Simulation summary

At the DFT-r2SCAN level, the (100) face of MnScSi [P4/nmm] (thickness t = 5.6 Å) shows a density of states within about 0.2 eV of the Fermi level of 0.542 states/eV per atom, a spin polarisation near the Fermi level of -12.13 % and a largest spin moment on one atom of 3.223 μB.
At the DFT-PBEsol level, the (110) face of CoIr$_2$Ru [P4/mmm] (thickness t = 7.5 Å) shows a density of states within about 0.2 eV of the Fermi level of 1.260 states/eV per atom, a spin polarisation near the Fermi level of -15.54 % and a largest spin moment on one atom of 1.467 μB.
According to BEEF-vdW, the (10$\bar{1}$0) face of ZrPo [P6$_3$/mmc] (thickness t = 9.8 Å) has a density of states within about 0.2 eV of the Fermi level of 0.795 states/eV per atom.
At the DFT-HSE06 level, the (001) face of IrV$_{11}$ [Immm] (thickness t = 6.2 Å) shows a density of states within about 0.2 eV of the Fermi level of 0.946 states/eV per atom.
At the DFT-PBEsol level, the (010) face of TiRb$_2$F$_5$ [Immm] (thickness t = 6.3 Å) shows a density of states within about 0.2 eV of the Fermi level of 0.471 states/eV per atom, a spin polarisation near the Fermi level of 85.55 % and a largest spin moment on one atom of 0.577 μB.
At the DFT-HSE06 level, ScAgCuIn [F-43m] shows a density of states within about 0.2 eV of the Fermi level of 0.291 states/eV per atom and a mean Fermi velocity of 7.332 10⁵ m/s.
According to DFT-PBEsol, the (001) face of NiIr$_2$ [I4/mmm] (thickness t = 10.8 Å) has a density of states within about 0.2 eV of the Fermi level of 1.583 states/eV per atom.
At the DFT-PBEsol level, the (100) face of CrMoNb$_6$ [I4/mmm] (thickness t = 11.3 Å) shows a density of states within about 0.2 eV of the Fermi level of 1.119 states/eV per atom.